Simulation summary

Q: What does PBE give for L12 PtNi3 (space group Pm-3m)?
A: The lowest optical phonon at the zone centre (negative if imaginary) is 150.3 cm⁻¹.

Task: estimate the MACE-MPA-0 (machine-learned potential) result for YSc2AlN4 (space group P4mm).
Answer: lowest optical phonon at the zone centre (negative if imaginary) -269.2 cm⁻¹